Calculated properties

Task: estimate the HSE06 hybrid DFT result for orthorhombic Mg$_{6}$ZrS$_{8}$ (Cmmm).
Answer: ΔH$_{f}$ -1.59 eV atom⁻¹

Q: What does r2SCAN meta-GGA give for CdGeP$_{2}$ chalcopyrite?
A: The ΔH$_{f}$ is -0.17 eV atom⁻¹.
When it is measured, the formation enthalpy is -97.2 kJ/mol.

Task: estimate the r2SCAN meta-GGA result for SnGe4S6 (F-43m).
Answer: ΔH$_{f}$ -0.29 eV atom⁻¹

Task: estimate the HSE06+D3 result for orthorhombic WMoSe$_{2}$S$_{2}$ (Pmma).
Answer: ΔH$_{f}$ -0.82 eV atom⁻¹

Q: What does r2SCAN+rVV10 give for tetragonal Na$_{2}$CaTe (I4/mmm)?
A: The ΔH$_{f}$ is -0.89 eV atom⁻¹.

Task: estimate the r2SCAN meta-GGA result for monoclinic Cd$_{3}$Sb$_{2}$O$_{8}$ (C2/m).
Answer: ΔH$_{f}$ -1.45 eV atom⁻¹

Task: estimate the r2SCAN+U result for orthorhombic CuPd$_{4}$O$_{5}$ (Cccm).
Answer: ΔH$_{f}$ -0.70 eV atom⁻¹

Q: What does r2SCAN meta-GGA give for monoclinic Ni$_{4}$VO$_{4}$(PO$_{4}$)F$_{2}$ (P2$_{1}$/c)?
A: The ΔH$_{f}$ is -1.95 eV atom⁻¹.

Q: What does r2SCAN meta-GGA give for cubic VRe (Pm$\bar{3}$m)?
A: The ΔH$_{f}$ is -0.44 eV atom⁻¹.

Task: estimate the r2SCAN meta-GGA result for CaCu2Si2 (I4/mmm).
Answer: ΔH$_{f}$ -0.43 eV atom⁻¹

Q: What does r2SCAN meta-GGA give for monoclinic KCa$_{3}$Al$_{3}$Ge$_{3}$O$_{14}$ (Cm)?
A: The ΔH$_{f}$ is -2.73 eV atom⁻¹.

Q: What does HSE06 hybrid DFT give for rhombohedral NaAlSi$_{7}$P$_{2}$ (R3m)?
A: The ΔH$_{f}$ is -0.17 eV atom⁻¹.

Task: estimate the r2SCAN+rVV10 result for tetragonal ZnCoS$_{2}$ (I$\bar{4}$2d).
Answer: ΔH$_{f}$ -0.72 eV atom⁻¹

Task: estimate the r2SCAN meta-GGA result for BaLa2ZnS5 (I4/mcm).
Answer: ΔH$_{f}$ -2.19 eV atom⁻¹

Q: What does r2SCAN meta-GGA give for Sc2N4S (Fd-3m)?
A: The ΔH$_{f}$ is -0.70 eV atom⁻¹.

Task: estimate the r2SCAN+rVV10 result for monoclinic Ag$_{3}$Ru$_{5}$Te$_{10}$ (P2$_{1}$/c).
Answer: ΔH$_{f}$ -0.16 eV atom⁻¹

Q: What does r2SCAN meta-GGA give for Pr4TmPb3Ge (No. 36)?
A: The ΔH$_{f}$ is -0.81 eV atom⁻¹.

Task: estimate the r2SCAN+rVV10 result for orthorhombic CsNaY$_{3}$(O$_{2}$)F$_{9}$ (Ama2).
Answer: ΔH$_{f}$ -3.80 eV atom⁻¹

Q: What does r2SCAN meta-GGA give for cubic LuCoTe (F$\bar{4}$3m)?
A: The ΔH$_{f}$ is -0.68 eV atom⁻¹.

Task: estimate the r2SCAN meta-GGA result for rhombohedral MoB$_{2}$ (R$\bar{3}$m).
Answer: ΔH$_{f}$ -0.39 eV atom⁻¹
In experiments on MoB2 (hexagonal, P6/mmm), the formation enthalpy is -96.2 kJ/mol, or -0.332 eV/atom (298 K).

Task: estimate the r2SCAN+U result for rhombohedral Cu$_{2}$Ta$_{4}$O$_{11}$ (R$\bar{3}$c).
Answer: ΔH$_{f}$ -2.66 eV atom⁻¹

Q: What does r2SCAN meta-GGA give for Sc4NbV3Ir8Sb8 (P-4)?
A: The ΔH$_{f}$ is -0.84 eV atom⁻¹.

Task: estimate the r2SCAN+rVV10 result for tetragonal B$_{3}$N$_{3}$H$_{6}$ (P4$_{3}$2$_{1}$2).
Answer: ΔH$_{f}$ -0.58 eV atom⁻¹

Q: What does r2SCAN meta-GGA give for rhombohedral Mg$_{4}$P$_{6}$N$_{12}$Te (R3m)?
A: The ΔH$_{f}$ is -0.92 eV atom⁻¹.